First-principles data

Q: What does SCAN give for AlN in F-43m?
A: The E − E<sub>WZ</sub> is 24.17 meV/atom.

Q: What does rSCAN give for InN in P63/mmc?
A: The E − E<sub>WZ</sub> is 360.6 meV/atom.

Task: estimate the DFT-PBE result for AuS in F-43m (remark: doubtful: it includes the strain energy of another functional's geometry).
Answer: E − E<sub>WZ</sub> -2.55 meV/atom

Task: estimate the r2SCAN+D3(BJ) result for rock-salt ZnTe in Fm-3m (remark: doubtful: it includes the strain energy of another functional's geometry).
Answer: E − E<sub>WZ</sub> 305.2 meV/atom

Task: estimate the rSCAN result for BP in P-6m2 (remark: doubtful: it includes the strain energy of another functional's geometry).
Answer: E − E<sub>WZ</sub> 1450 meV/atom

Task: estimate the PET-OMat-S (machine-learned potential) result for zinc-blende WN.
Answer: E − E<sub>WZ</sub> 266.2 meV/atom

Task: estimate the PET-MAD-S 1.6 (machine-learned potential) result for SiC in P6<sub>3</sub>/mmc.
Answer: E − E<sub>WZ</sub> 876.5 meV/atom

Q: What does DFT-PBE give for zinc-blende BeSe in F-43m?
A: The E − E<sub>WZ</sub> is -6.05 meV/atom.

Q: What does MACE-MPA-0 (machine-learned potential) give for MgO in F-43m?
A: The E − E<sub>WZ</sub> is 25.72 meV/atom.